Compound  Space group  Case  Functional  Remark  (-1/-2) CTL above the VBM [eV]  (-1/-2) CTL below the CBM [eV]  (-2/-3) CTL above the VBM [eV]  (-2/-3) CTL below the CBM [eV]
CuInW2O8  No. 15  In(W)  HSE06  further charges may be stable  0.90  0.79  1.47  0.21